First-principles data

| formula | symmetry | functional | remark | formation enthalpy [eV/atom] |
|---|---|---|---|---|
| cubic Fe3Cu | Pm-3m | PBEsol | - | 0.1 |
| tetragonal Ru7Pt | P4/mmm | OFR2 | - | 0.1 |
| tetragonal Sc5RhAu4 | P4/mmm | LDA | doubtful: it includes the strain energy of another functional's geometry | -0.9 |
| tetragonal NiCu6Zn | P4/mmm | PBEsol | - | 0.0 |
| CsCl-type NpSe | - | MS1 | - | -0.6 |
| TaWSi4 | P4/nmm | RPA@r2SCAN | - | -0.3 |
| rhombohedral MgV2O4 | R3m | r2SCAN | not the ground state | -2.8 |
| monoclinic C21H12OS2 | P2/c | BEEF-vdW | - | -0.1 |
| Fe7Sn7F34 | C2/m | r2SCAN+rVV10 | not the ground state | -2.5 |
| Nb3GaC2 | P63/mmc | OFR2 | doubtful: it includes the strain energy of another functional's geometry | -0.7 |
| hexagonal Zr6FeAl2 | P-62m | LDA | doubtful: it includes the strain energy of another functional's geometry | -0.3 |
| monoclinic W2Nb2C3 | C2/m | RPA@r2SCAN | - | -0.4 |
| trigonal Mg2BeCd3Te6 | P3m1 | HSE06 | - | -0.7 |
| tetragonal BaLi4Y4 | I4/mmm | SevenNet-0 (machine-learned potential) | - | 0.2 |
| monoclinic ordered Ga0.25Al0.75As0.5P0.5 | Pm | SevenNet-0 (machine-learned potential) | - | -0.5 |
| monoclinic TiPt3S8 | C2/m | SevenNet-0 (machine-learned potential) | doubtful: it includes the strain energy of another functional's geometry | -0.6 |
| trigonal Sc4Sb2GeP | P-3m1 | HSE06 | - | -1.1 |
| orthorhombic ordered InSbSe1.5Te1.5 | Imm2 | OFR2 | doubtful: it includes the strain energy of another functional's geometry | -0.1 |
| cubic MgZrCoIn | F-43m | RPA@r2SCAN | - | -0.2 |
| triclinic C12H4F4At2O2 | P-1 | optPBE-vdW | - | -0.4 |
| tetragonal NiPtCuAl5 | P4mm | OFR2 | doubtful: it includes the strain energy of another functional's geometry | -0.4 |
| rhombohedral Au3NbSe3Te | R3m | LDA | - | -0.3 |
| trigonal PdIr2Si2 | P-3m1 | TM | - | -0.6 |
| NiAl4 | P3121 | HSE06 | - | -0.3 |